Computed values

Within LDA, MgZnO2 in I-42d is found to have a cell volume per atom of 11.5 Å³/atom.
cubic InCuPtSc in F-43m was studied in HSE06, where its electronic density of states near the Fermi level (within about 0.2 eV) equals 0.404 states/eV per atom, its average band velocity magnitude at E_F equals 6.946 10⁵ m/s, its shear modulus (VRH average) equals 43.36 GPa, its E_VRH equals 116.8 GPa, its elastic modulus C11 equals 154.0 GPa and its elastic modulus C12 equals 114.5 GPa.
Within r2SCAN, CaZrN2 in R-3m is found to have a theoretical bandgap of 0.83 eV.
monoclinic ordered Sn0.5Ge0.5Se0.5Te0.5 in P2_1/m (+1% [010] uniaxial strain) was studied in DD-PBE0 (remark: doubtful: the step to a band edge, which was taken from another method's bands, may not hold here), where its theoretical bandgap equals 0.60 eV.
Within HSE06, CaLaIn4 in Imm2 (-1% uniaxial strain along [100]) is found to have an electronic density of states near the Fermi level (within about 0.2 eV) of 0.432 states/eV per atom, a strain energy E_s of 0.599 meV per atom and a σ (uniaxial, tension positive) of -0.663 GPa.
Within r2SCAN, tetragonal AlZn2AgSe4 in I-42m is found to have a theoretical bandgap of 1.66 eV.
Within PBEsol, tetragonal SnCuPdPt in I-4m2 (remark: without LO-TO splitting) is found to have a highest-frequency Γ mode without LO–TO splitting of 192 cm^-1.
Within SevenNet-l3i5 (machine-learned potential), orthorhombic ZnGeO3 (zinc metagermanate) in Amm2 (+2% [010] uniaxial strain) is found to have a strain energy E_s of 3.392 meV per atom and a σ (uniaxial, tension positive) of 3.697 GPa.
Within r2SCAN, trigonal V2Zr4C3 in P31m is found to have a cell volume per atom of 15.0 Å³/atom.
Within optB86b-vdW, cubic Mn8N in Fm-3m (remark: doubtful: the result may owe much to the strain of another method's geometry) is found to have a net spin moment of 2.72 μB per atom.
trigonal Ca2SrSb2 in P-3m1 was studied in GLLB-SC, where its average electron effective mass equals 0.62 mₑ.
Within PBEsol, hexagonal BeAuAs in P6_3mc (remark: without LO-TO splitting) is found to have a highest-frequency Γ mode without LO–TO splitting of 500 cm^-1.
LiZnN in F-43m was studied in PBEsol, where its Hill-averaged Poisson ratio equals 0.204, its longitudinal acoustic velocity (polycrystalline average) equals 7.078 km s⁻¹, its transverse wave speed c_T in a polycrystalline solid equals 4.314 km s⁻¹ and its Debye temperature from elastic constants equals 668.4 K.
tetragonal ordered RbNaS0.5Te0.5 in P4mm was studied in PBEsol (remark: without LO-TO splitting), where its highest-frequency Γ mode without LO–TO splitting equals 200 cm^-1.
monoclinic ordered SrLaAgSe2.5S0.5 in C2/m was studied in PBEsol (remark: doubtful), where its direction-averaged optical dielectric constant equals 7.904 and its orientationally averaged refractive index in the long-wavelength limit equals 2.811.
Within PBEsol, monoclinic ordered Sr0.25Ca0.75Ge in Cm (+1% [100] uniaxial strain) (remark: without LO-TO splitting) is found to have a highest-frequency Γ mode without LO–TO splitting of 214 cm^-1.